Computed values

compound, space group, case, functional, remark, result
FrAgO2, Cmcm, -, r2SCAN meta-GGA, doubtful, electron band mass 1.59 m0
CuGaCl4, I-4, -, BEEF-vdW, -, formation energy -1.05 eV/atom
Sr2PtH4, I4/mmm, under biaxial strain of +1% in the (001) plane, LDA+SOC, -, volume 13.7 Å³ per atom
ThCr2Si2-type SrRh2As2, -, "+3.6% strain along [001], no Poisson relaxation", HSE06 hybrid DFT, -, density of states within about 0.2 eV of the Fermi energy 0.369 states/eV per atom; strain energy E_s 7.417 meV/atom; uniaxial stress (tension positive) 3.285 GPa
Fe4Si3Ge, Im-3m, -, DFT (PBEsol), -, "G_H 102.0 GPa; isotropic Young's modulus in the Voigt–Reuss–Hill (VRH) scheme 268.8 GPa; maximum zone-centre phonon frequency ω_max of the modelled cell 379.3 cm-1; E_mix (ref. FeSi and FeGe, both Pm-3m) 30.30 meV/atom; ν (Hill average) 0.318; polycrystalline P-wave velocity 7.147 km s⁻¹"
RbAu2PS4, I222, -, HSE06 hybrid DFT, -, volume 27.7 Å³ per atom
TiTaW2Mo4, P4/mmm, -, PET-MAD-S 1.6 (machine-learned potential), -, volume 16.1 Å³ per atom
Ba3SrN4I2, P1, -, HSE06 hybrid DFT, -, volume 26.2 Å³ per atom